Simulation summary

formula & symmetry & system & method & mean distance from the doped site to its 10 nearest neighbours [Å] & change in volume per atom [%] \\
\hline
La$_{5}$Ga$_{2}$ & C2/c & In dopant on a Ga site, 1 in 8 & r2SCAN & 3.443 & 1.409 \\